DFT results

At the HSE06 level, Sc$_{2}$InAuO$_{6}$ in P$\bar{1}$, #2 (remark: doubtful: it includes the strain energy of another functional's geometry) shows a mixing enthalpy with respect to P$\bar{1}$ Sc$_{3}$AuO$_{6}$ and P$\bar{1}$ In$_{3}$AuO$_{6}$ of 0.717 meV atom⁻¹.